First-principles data

We ran r²SCAN+rVV10 on SbAsSe3 in P3m1 and found that its net magnetization is 0.00 μ_B/atom. We ran r²SCAN with independent particles and HSE06's gap, at 589 nm on GaO in Pbca and found that its birefringence Δn at 589 nm for a photon energy below the direct gap is 0.180 and its real part of the refractive index at 589 nm (provided the direct gap exceeds the photon energy) is 2.06. When SrLa2Si2S2 in R-3m is calculated with PBEsol, the net magnetization is 0.00 μ_B/atom. We ran r2SCAN on the (10-1) surface of HfW2O8 in C2/c and found that its surface energy is 0.47 J/m^2. When Na2In3ZrTe6 in R-3m is calculated with r²SCAN+rVV10, the heat of formation is -0.74 eV/atom. When BaFe3PtSb12 in R-3 is calculated with r2SCAN, the heat of formation is -0.24 eV/atom. When ordered Sn0.5Ge0.25Si0.25 in I-42d is calculated with HSE06, the lattice contribution to the a-axis thermal conductivity at room temperature (HSE06 + BTE) is 62.94 W/(m·K), the lattice thermal conductivity along the b axis at room temperature from the Boltzmann transport equation with HSE06 is 62.94 W/(m·K), the HSE06 κph(300 K) along the crystallographic c axis from the Peierls–Boltzmann equation is 59.80 W/(m·K), the phonon mean free path at 50% cumulative lattice thermal conductivity at room temperature (BTE, HSE06) is 2159.4 nm, the orientation-averaged phonon thermal conductivity at room temperature excluding phonon-isotope scattering (BTE with the HSE06 hybrid functional) is 70.47 W/(m·K) and the four-phonon scattering rate normalized to the total rate for heat-carrying phonons at room temperature (BTE at the HSE06 level) is 19.5 %. When LaIr2CdBi2 in P-4m2 is calculated with Meep, on r²SCAN+rVV10, the WGP ER (λ = 248 nm) is 33.8 dB and the 248 nm transmittance as a wire-grid polarizer is 45 %.